First-principles data

orthorhombic Zr₃Mn₃Ir₃Si₂Ge (Imm2) was studied in DFT (PBEsol), where its incompressibility equals 227 GPa.